First-principles data

gas-phase dissociative ionization e⁻ + OiPr → MeCHO + CH3⁺ + 2 e⁻, parent molecule: isopropoxyl radical
functional: CCSD(T)//ωB97X-D3(BJ)
remark: not checked against measurements
0 K thermochemical threshold energy: 10.02 eV

zinc-blende ZnS (F-43m), interstitial H adjacent to a substitutional Na impurity at the Zn site (H_i–Na_Zn), charge 0, C3v symmetry, local vibrational mode: the 2nd highest of 8, a bend or wag of H across its bond to S, 2-fold degenerate
functional: PBEsol at r2SCAN's lattice
harmonic wavenumber for a supercell of 64 lattice sites with single-k-point sampling: 482 1/cm

Cl-precovered Ru(0001) (5.9 Cl per nm²) with adsorbed BH2, 1.02 nm² cell
functional: r2SCAN+rVV10//rev-vdW-DF2
remark: the same calculation in rev-vdW-DF2 missed its lab check on clean surfaces
ΔE_form (ref. BH3(g) and H2(g)): -2.20 eV
change in adsorption energy relative to the clean surface (positive = weaker binding): 0.36 eV

HfO2:Ba (Pca2₁, 3.12% cation-site substitution, 1.56% of O sites vacant for charge balance), clamped to the polar phase's (111) plane at 0% biaxial strain, in its own lowest orientation, one quasi-random Hf31BaO63 cell
functional: GGA-PBEsol
remark: not checked against measurements
shortest pseudocubic lattice parameter: 5.021 Å
intermediate axis length of the pseudocubic unit cell: 5.065 Å
longest pseudocubic lattice parameter: 5.249 Å

symmetric Σ = 11 [1-10] tilt boundary on the (332) plane of b.c.c. Mo
functional: r²SCAN
remark: not checked against measurements
ideal work of separation: 4.58 J m-2

OH-functionalized amorphous SiO2 (4.1 groups/nm²), reaction O-H* + SiH3Me → O-SiH2Me* + H2 (first ligand exchange), 1.45 nm² cell
functional: HSE06-D3(BJ)//r2SCAN+rVV10 with a ωB97M-V cluster correction
remark: r2SCAN+rVV10 missed its lab check on barriers; one patch of a glass that a learned potential made
Ea (from the adsorbed state): 1.81 eV
E(TS) − E(separated reactants): 1.24 eV
E(TS) − E(adsorbed products): 2.43 eV
overall energy barrier including desorption (largest rise from any state to a subsequent one): 1.81 eV

second transition state for H3PO4-assisted hydrolysis of the Si–N bond in the SiCN cluster model Si(OH)3-N(CH3)2 in aqueous solution, 3 further explicit waters, etchant at 1 mol/L, associative path; at this point: H transfer
functional: B3LYP-D4/C-PCM
Si-N bond distance (bond to the leaving group): 2.040 Å
magnitude of the imaginary vibrational frequency: 604 1/cm

amorphous Al2O3 with 7.2 OH per nm², C atom (bonded to 3 H and Al; one of 2 alike) of intact adsorbed AlHMe2, coverage 0.90 per nm²
functional: HSE06 ΔSCF on r2SCAN+rVV10 geometries
remark: its lab check passed, but had no case like this; one small patch, and a learned potential made the glass; the surface is metastable, as it has a lower form; a bond of the surface opens
C 1s binding energy (referenced to the vacuum level of the adsorbate-free surface, calibrated to one measured line): 288.25 eV